Computed values

compound & symmetry & system & method & remark & result \\
\hline
clausthalite (PbSe) & - & F$_\text{i}^{0}$ defect, 32-site supercell & DFT (PBE) & - & max. displacement of host atoms 0.276 Å \\
La$_{2}$B$_{3}$C & No. 38 & - & DFT (r2SCAN) & doubtful: the cell and its end members may not have kept one structure & enthalpy of mixing ΔH$_{mix}$ from the I4/mmm end members LaC$_{2}$ and LaB$_{2}$ -38.08 meV/atom \\
Al2Ga2P3As & Cm & - & GFN1-xTB (tight binding) & - & average volume per atom 22 Å³ per atom \\
Ni$_{4}$TiAs$_{2}$ & No. 136 & - & DFT (PBEsol) & - & density of electronic states g(E) within roughly 0.4 eV on either side of the Fermi level 0.802 states/eV per atom \\
BiSrO$_{2}$I & No. 63 & - & PBE+D3(BJ) & doubtful: it includes the strain energy of another functional's geometry & formation energy from the elements -2.0 eV/atom \\
Bi$_{3}$SbTe$_{6}$ & No. 8 & atomically thin sheet, layer count 2 & HSE06+D3(BJ) & - & CBM depth below vacuum 4.3 eV \\
ordered Cd$_{0.5}$Hg$_{0.5}$S$_{0.5}$Te$_{0.5}$ (11$\bar{2}$0) & No. 160 & film 4.4 angstroms in thickness & DFT (PBEsol) & - & specific surface energy 0.2 J/m² \\
TiSiO$_{4}$ (100) & No. 31 & film 5.6 angstroms in thickness & DFT (PBEsol) & doubtful: a label or description may not fit the structure that was computed & specific surface energy 1.0 J/m² \\
Si2CGe & P3m1 & - & DFT (PBE) & - & density of electronic states g(E) within roughly 0.2 eV on either side of the Fermi level 0.250 states/eV per atom; ⟨v$_{F}$⟩ 5.652 10⁵ m/s \\
Al$_{4}$CoIr & No. 123 & - & DFT (r2SCAN) & - & density of electronic states g(E) within roughly 0.4 eV on either side of the Fermi level 0.336 states/eV per atom \\
Hg$_{3}$Zn$_{3}$S$_{4}$Se$_{2}$ & No. 1 & - & DFT (PBEsol) & - & enthalpy of mixing ΔH$_{mix}$ from the Cm end members Hg$_{3}$S$_{2}$Se and Zn$_{3}$S$_{2}$Se 18.04 meV/atom \\
Mo$_{2}$W$_{2}$NbC$_{5}$ & No. 156 & - & DFT (r2SCAN) & - & a 2.936 Å; lattice parameter c 14.20 Å \\